First-principles data

Ag1 As1 Ca1 (P4/nmm) by r2SCAN meta-GGA => mean net atomic charge of Ca from Bader analysis 1.41 e, mean net atomic charge of Ag from Bader analysis -0.04 e, mean net atomic charge of As from Bader analysis -1.37 e